First-principles data

crystal  space group  theory  remark  result
Cr₂Ta₃  I4/mmm  BEEF-vdW  -  electronic DOS in a window of about ±0.2 eV centered on the Fermi energy 1.224 states/eV per atom
AuCoFeV  Pmmm  r²SCAN  doubtful  electronic DOS in a window of about ±0.2 eV centered on the Fermi energy 0.586 states/eV per atom; Fermi velocity averaged over the Fermi surface 3.721 10⁵ m/s; spin polarisation in the vicinity of the Fermi level -14.19 %; GH 76.82 GPa; Young's modulus E in the Hill approximation 192.4 GPa; highest spin moment of any atom 2.868 Bohr magnetons